CrB-type YGe, (100) surface plane, 6.4 Å thick film
functional: DFT-HSE06
remark: doubtful: it includes the strain energy of another functional's geometry
surface energy γ: 1.6 J m⁻²

Ba₃MnN₃ (P6₃/m, #176), (0001) surface plane, 5.4 Å thick film
functional: optPBE-vdW
remark: doubtful: it includes the strain energy of another functional's geometry
surface energy γ: 0.5 J m⁻²

VMo₆ (R3̄m, #166), (101̄1) surface plane, 11.2 Å thick film
functional: DFT-HSE06
remark: doubtful: it includes the strain energy of another functional's geometry
surface energy γ: 3.5 J m⁻²

cesium tetrahydroborate (F4̄3m, #216), (001) surface plane, 7.2 Å thick film
functional: DFT-r2SCAN
surface energy γ: 0.1 J m⁻²

CrAg₈ (I4/mmm, #139), (001) surface plane, 8.1 Å thick film
functional: DFT-r2SCAN
surface energy γ: 1.1 J m⁻²

BaCaAs2 (P-6m2), (11-20) surface, 14.2 Å film
functional: rev-vdW-DF2
remark: doubtful: it includes the strain energy of another functional's geometry
surface energy γ: 0.9 J m⁻²

ZrNi₂Si₂ (I4/mmm, #139), (100) surface plane, 9.3 Å thick film
functional: vdW-DF-cx
remark: doubtful: it includes the strain energy of another functional's geometry
surface energy γ: 2.7 J m⁻²

Ru₃Ir₂NiAl₂ (P4/mmm, #123), (110) surface plane, 9.6 Å thick film
functional: DFT-r2SCAN
surface energy γ: 2.7 J m⁻²

CrPd₈ (I4/mmm, #139), (100) surface plane, 8.2 Å thick film
functional: DFT-HSE06
remark: not the ground state; doubtful: it includes the strain energy of another functional's geometry
surface energy γ: 1.5 J m⁻²

Pt₅Al (Cmmm, #65), (010) surface plane, 11.7 Å thick film
functional: DFT (LDA)
remark: doubtful: it includes the strain energy of another functional's geometry
surface energy γ: 2.2 J m⁻²

Sc₆Sb₅Se (C2/m, #12), (010) surface plane, 18.3 Å thick film
functional: PET-OMAD-S (machine-learned potential)
surface energy γ: 1.1 J m⁻²

Pd₈AuIn₂ (C2/m, #12), (110) surface plane, 7.7 Å thick film
functional: r2SCAN+SOC
remark: doubtful: it includes the strain energy of another functional's geometry
surface energy γ: 1.6 J m⁻²

BaSrZn₂SiSn (P3m1, #156), (112̄0) surface plane, 6.7 Å thick film
functional: DFT-PBEsol
surface energy γ: 0.9 J m⁻²

VMo₃ (Immm, #71), (010) surface plane, 10.9 Å thick film
functional: N12
remark: doubtful: it includes the strain energy of another functional's geometry
surface energy γ: 3.1 J m⁻²

PdAuSnBi (P3m1, #156), (112̄0) surface plane, 6.4 Å thick film
functional: DFT-r2SCAN
surface energy γ: 0.7 J m⁻²

Li2CuSn2 (I41/amd), (101) surface, 8.6 Å film
functional: DFT-HSE06
remark: doubtful: it includes the strain energy of another functional's geometry
surface energy γ: 0.7 J m⁻²

Sc3Zn7Ga2 (C2/m), (100) surface, 12.7 Å film
functional: DFT-HSE06
remark: doubtful: it includes the strain energy of another functional's geometry
surface energy γ: 1.1 J m⁻²

MgSO4 (I41/amd), (110) surface, 4.7 Å film
functional: MACE-MPA-0+D3(BJ) (machine-learned potential)
surface energy γ: 0.7 J m⁻²

CsAgS₃ (C2/c, #15), (110) surface plane, 10.3 Å thick film
functional: MACE-MPA-0 (machine-learned potential)
remark: doubtful: a label or description may not fit the structure that was computed
surface energy γ: 0.1 J m⁻²

Co₃PdNi₆ (P2₁/m, #11), (010) surface plane, 5.2 Å thick film
functional: DFT-PBEsol
surface energy γ: 2.6 J m⁻²

Hg₂ZnTe₃ (I4̄m2, #119), (100) surface plane, 4.5 Å thick film
functional: DFT-r2SCAN
surface energy γ: 0.2 J m⁻²

RhAu4 (I4/m), (100) surface, 9.5 Å film
functional: DFT-HSE06
remark: doubtful: it includes the strain energy of another functional's geometry
surface energy γ: 1.5 J m⁻²

Ti₂Sn (Cmcm, #63), (001) surface plane, 6.6 Å thick film
functional: DFT-r2SCAN
surface energy γ: 1.7 J m⁻²

EuAuAs (P6₃/mmc, #194), (112̄0) surface plane, 8.8 Å thick film
functional: DFT-r2SCAN
surface energy γ: 0.9 J m⁻²